{"compound": "Bi2Se2Te", "space_group": "C2/m, monoclinic", "system": "sheet, 1L nanosheet", "method": "PBE+D3(BJ)", "ionization potential [eV]": 5.51}
{"compound": "rutile hafnium(IV) oxide", "system": "(001) face, 4.8 Å thick film", "method": "DFT (PBEsol)", "ionization potential [eV]": 4.73}
{"compound": "NaS2Yb", "space_group": "R-3m, rhombohedral", "system": "(11-20) face, 3.9 Å thick film", "method": "HSEsol", "remark": "4f levels left out", "ionization potential [eV]": 6.49}
{"compound": "Al2NP", "space_group": "R3m, rhombohedral", "system": "(11-20) face, 3.4 Å thick film", "method": "DFT (PBEsol)", "ionization potential [eV]": 5.92}
{"compound": "SiP (silicon monophosphide)", "system": "sheet", "method": "DFT (LDA)", "ionization potential [eV]": 5.96}
{"compound": "In6SSe5", "space_group": "Cm, monoclinic", "system": "sheet, 2-layer stack", "method": "DFT (LDA)", "ionization potential [eV]": 5.77}
{"compound": "C2SiZr", "space_group": "R3m, rhombohedral", "system": "(11-20) face, 9.9 Å thick film", "method": "DFT (LDA)", "ionization potential [eV]": 3.91}
{"compound": "YScAlN3", "space_group": "P3m1", "system": "(11-20) surface, 8.0 Å film", "method": "DFT (PBE)", "ionization potential [eV]": 3.19}